Calculated properties

When FePdCu2 [I-4m2] is calculated with EAM (force field), the bulk modulus B is 134 GPa.

We ran DFT-PBEsol on tetragonal Fe2ZnSi [P4/mmm] (remark: doubtful) and found that its bulk modulus B is 205 GPa.

When monoclinic C2H6Cl2SO [P21] is calculated with rVV10, the bulk modulus B is 12 GPa.

We ran MACE-MPA-0 (machine-learned potential) on tetragonal YCoNiAs2 [P4/nmm] and found that its bulk modulus B is 128 GPa.

We ran PET-OMat-S (machine-learned potential) on rhombohedral Sc4Ir2Zn [R-3m] and found that its bulk modulus B is 106 GPa.

When Hf4RuAg3 [P4/mmm] is calculated with DFT-r2SCAN, the bulk modulus B is 141 GPa.

When tetragonal MnWB [P4/mbm] is calculated with DFT-r2SCAN (remark: doubtful), the bulk modulus B is 248 GPa.

When orthorhombic Hf3Cr2In3 [Immm] is calculated with DFT-PBEsol (remark: not the ground state), the bulk modulus B is 111 GPa.

When tetragonal Pt5Ni4Cu [P4/mmm] is calculated with EAM (force field), the bulk modulus B is 211 GPa.

When monoclinic Co2Pt5Ni3 [C2/m] is calculated with EAM (force field), the bulk modulus B is 222 GPa.

When Ta3P4 [Immm] is calculated with PET-OMat-S (machine-learned potential), the bulk modulus B is 173 GPa.

We ran DFT-PBEsol on orthorhombic Pt5Si3 [Pbam] and found that its bulk modulus B is 203 GPa.

We ran DFT-PBEsol on trigonal Rh5Co [P-3m1] and found that its bulk modulus B is 280 GPa.

We ran DFT-PBEsol on cubic Mo3IrN [Pm-3m] (at the lattice parameters of Cr3IrN) and found that its bulk modulus B is 758 GPa.

We ran DFT-PBEsol on tetragonal Ti4CoZn3 [P4/mmm] and found that its bulk modulus B is 140 GPa.

We ran DFT-PBEsol on hexagonal MgZrPd2 [P63/mmc] and found that its bulk modulus B is 132 GPa.

When LuBiC3N6 [R3] is calculated with MACE-MPA-0 (machine-learned potential), the bulk modulus B is 79 GPa.

We ran MACE-MPA-0 (machine-learned potential) on Mo2RhNi [P4/mmm] and found that its bulk modulus B is 265 GPa.

When hexagonal BaGe5 [P6/mmm] is calculated with MACE-MPA-0 (machine-learned potential), the bulk modulus B is 47 GPa.

When LiTaO3 [Pm-3m] is calculated with DFT (LDA), the bulk modulus B is 220 GPa. Measurements on LiTaO3 (R3c) find a bulk modulus of 125.9 GPa (single crystal, 298 K, constant E, Reuss value from measured single-crystal elastic constants).

We ran DFT-PBEsol on Ga6NP4As [P3m1] and found that its bulk modulus B is 87 GPa.

We ran WC on Li9NTe3 [Pm-3m] and found that its bulk modulus B is 34 GPa.

When trigonal CdHg5S5Se [P3m1] is calculated with PET-OMAD-S (machine-learned potential), the bulk modulus B is 57 GPa.

We ran DFT-r2SCAN on monoclinic BaCaCu4O6 [P21/m] and found that its bulk modulus B is 58 GPa.